Crystal  Symmetry  System  Functional  Remark  Substitution energy [eV]
TaNb2MoC2 (tantalum niobium molybdenum carbide)  P3m1, no. 156  Mn_Ta, 1 out of 4  GGA-PBEsol  -  1.44
anti-K2NiF4-type Bi2Ca4O  -  N_O, 1 out of 5  HSE  doubtful: it includes the strain energy of another functional's geometry  4.61